wurtzite GaN, Coᵢ, charge +2, spin 3/2, about C3v symmetry, nucleus: Ga with 4 N at 1.84 to 2.09 Å and 1 Co at 2.33 Å, 2.33 Å from the atom with the most spin, mean of 3 alike by hybrid DFT (HSE06) (remark: the isotropic part lacks core polarization) => Fermi contact term for ⁶⁹Ga -15.3 MHz, b(⁶⁹Ga) (axial hf term, A∥ = a + 2b) 0.54 MHz